Computed values

Crystal	Case	Functional	Remark	Ferroelectric modulation of the two-interface mean electron barrier (P↑ minus P↓) [eV]
zero-bias junction of FE Hf0.5Zr0.5O2(001) (Pca2_1) with Ti-terminated TiN(111) on both sides	8 cation planes thick, ordered alloy, rock-salt TiN strained to fit the film, abrupt single-domain model, polarization counted from cubic fluorite, with Al in place of the metal of the electrode's first plane at its top interface	RPBE on r²SCAN+rVV10 geometries	not checked against measurements; electrons in the film probably pin an interface's barrier	0.03